Simulation summary

At the PBEsol level, the band of the rock of NH2 bonded to Si (3 modes per cell) at the reacting site before the step N-H* + SiPh(OMe)3 → N-SiPh(OMe)2* + MeOH on β-Si3N4(0001) (NH2: 6.0 nm⁻², NH: 6.0 nm⁻²) (simulation cell of 1.5 nm²) (remark: such values missed their lab check in r2SCAN+rVV10) shows an intensity-weighted ⟨ν̃_harm⟩ of 869 cm⁻¹.
According to r2SCAN+rVV10, the band of the bend of OH bonded to Ga (the higher in wavenumber of 2 such; one mode per cell) at the reacting site before the step O-H* + Si(OEt)4 → O-Si(OEt)3* + EtOH on a-InGaZnO4 with 6.9 surface OH sites per nm² (simulation cell of 1.2 nm²) (remark: such values missed their lab check in r2SCAN+rVV10; one small patch, and a learned potential made the glass) has a ν̃_harm of 987 cm⁻¹ and a harmonic frequency ω of the deuterated analog (D for H) of 732 cm⁻¹.
At the PBEsol level, the band of the umbrella of CH3 bonded to Ir (one mode per cell) at the reacting site after the step Pt(MeCp)Me3 → Pt(MeCp)Me2* + Me* on bare iridium (111) substrate (simulation cell of 1.0 nm²) (remark: such values missed their lab check in r2SCAN+rVV10; other bonds also changed, which the equation doesn't show; the product may have lower forms) shows a ν̃_harm of 1138 cm⁻¹.
At the r2SCAN level, the N_i–Al_Ga pair in GaN (charge +1, Cs symmetry, local vibrational mode: the 2nd highest of 6, mainly a stretch of N-Al) (remark: may lie within the host's longitudinal optical band) shows a ν_harm of 772 cm⁻¹ and a harmonic wavenumber after ¹⁴N → ¹⁵N isotope substitution at an N site 1.85 Å from the defect Al atom of 765 cm⁻¹.
According to rev-vdW-DF2, the band of the wag of CH2 bonded to C and N (mixed with the umbrella of CH3 bonded to C; twist of CH2 bonded to C and N; one mode per cell) at the reacting site after the step O-H* + (O)2Hf(NEtMe)2* → (O)3Hf(NEtMe)* + HNEtMe (earlier: Hf(NEtMe)4 binds at O-H and loses NEtMe as HNEtMe, then the grafted group loses NEtMe as HNEtMe to another O-H) on a-SiO2 with 4.1 surface OH sites per nm² (simulation cell of 1.5 nm²) (remark: such values missed their lab check in r2SCAN+rVV10; one small patch, and a learned potential made the glass; the product may have lower forms) has a ν̃_harm of 1338 cm⁻¹.
At the r2SCAN+rVV10 level, a gain peak (mostly the rock of CH3 bonded to N; the 2nd highest in wavenumber of 3 such) in the infrared difference spectrum (after less before, reacting groups only, field normal to the surface, 20 cm-1 line width) of the step Hf(NMe2)4 → Hf(NMe2)3* + NMe2* on bare ruthenium (0001) substrate (simulation cell of 1.0 nm²) (remark: such values missed their lab check in r2SCAN+rVV10; the product may have lower forms) shows a ν̃_harm of 1200 cm⁻¹.
According to PBEsol, the band of the rock of NH2 bonded to Mo and N (mixed with the twist of NH2 bonded to Mo and N; bend of NH bonded to two Mo and N; one mode per cell) at the reacting site after the step N2H4 → NHNH2* + H* (N2H4 dissociates at a bond to H) on bare molybdenum (110) substrate (simulation cell of 1.1 nm²) (remark: such values missed their lab check in r2SCAN+rVV10; the product may have lower forms) has a ν̃_harm of 550 cm⁻¹.
At the r2SCAN+rVV10 level, the band of the antisymmetric Hf-O stretch of O bonded to four Hf (one mode per cell) at the reacting site before the step O-H* + O-Hf(OH)3* → (O)2Hf(OH)2* + H2O (earlier: HfCl4 binds at O-H and loses Cl as HCl, then H2O replaces the grafted group's Cl with OH, releasing HCl (three times)) on hydroxylated monoclinic HfO2(-111) with terminal and bridging OH densities of 2.3 and 2.3 nm⁻² respectively (simulation cell of 1.3 nm²) (remark: such values missed their lab check in r2SCAN+rVV10; less sure, as it couples to atoms that were held) shows a ν̃_harm of 533 cm⁻¹ and a harmonic frequency ω of the deuterated analog (D for H) of 526 cm⁻¹.
At the PBEsol at r2SCAN's lattice level, the Na_Zn–Al_Zn pair in ZnO (charge 0, C1 symmetry, local vibrational mode: the highest of 7, mainly a stretch of O-Al) (remark: its lab check passed, but had no case like this) shows a ν_harm of 739 cm⁻¹.
According to PBEsol at r2SCAN's lattice, B on Ga's site next to a vacancy of Ga in zinc-blende GaAs [F-43m] (charge -1, Cs symmetry, local vibrational mode: the highest of 3, mainly a stretch of As-B) has a harmonic frequency calculated in the 64-atom host supercell with one k-point of 508 cm⁻¹.
According to PBEsol, the band of the Si-Si stretch of SiH3 bonded to Si (mixed with the Si-Si stretch of SiH2 bonded to two Si; motion of the slab's own bonds; one mode per cell) at the reacting site after the step Si2H6(g) → Si2H5* + H* (at two neighbouring top atoms (bare Si and bare Si)) on Si(111) covered with hydrogen except at the reacting site (simulation cell of 1.2 nm²) (remark: the product may have lower forms; less sure, as it couples to atoms that were held) has a ν̃_harm of 386 cm⁻¹.
According to RPBE at r2SCAN's lattice, the H_i–Si_Ga pair in GaP (charge 0, C3v symmetry, local vibrational mode: the 2nd highest of 4, a bend or wag of H across its bond to Si, 2-fold degenerate) has a harmonic frequency calculated in the 64-atom host supercell with one k-point of 934 cm⁻¹.
At the r2SCAN level, the H_i–Na_Sr pair in tetragonal TiSrO3 (charge 0, C1 but nearly Cs symmetry, local vibrational mode: the only one, mainly a stretch of O-H) (remark: the perfect host has unstable modes in r2SCAN) shows a ν_harm of 3744 cm⁻¹, an ω_harm (defect H → D) of 2723 cm⁻¹ and a harmonic frequency ω with an O atom 0.96 Å away from the defect's H labeled as ¹⁸O instead of ¹⁶O of 3733 cm⁻¹.
At the HSE06 at r2SCAN's lattice level, B on Be's site next to B on Be's site in wurtzite BeO [P63mc] (charge -1, C1 symmetry, local vibrational mode: the only one, shared by the defect's B and B) (remark: its lab check passed, but had no case like this) shows a ν_harm of 1232 cm⁻¹.
According to PBEsol, the band of the C-H stretch of CH3 bonded to Si and W (the lower in wavenumber of 2 such; 2 modes per cell) at the reacting site after the step SiMe3(NMe2) → SiMe3* + NMe2* on bare tungsten (110) substrate (simulation cell of 1.1 nm²) (remark: such values missed their lab check in r2SCAN+rVV10; the product may have lower forms) has an intensity-weighted ⟨ν̃_harm⟩ of 2387 cm⁻¹.
At the PBEsol at r2SCAN's lattice level, the N_O–Mg_Hf pair in ZrHfO4 [Pc, monoclinic] (polar orthorhombic phase, Hf and Zr in alternate (001) planes, charge +2, at a 3-fold site of O, C1 symmetry, local vibrational mode: the 2nd highest of 2, an asymmetric O-N-O stretch) (remark: its lab check passed, but had no case like this) shows a ν_harm of 939 cm⁻¹.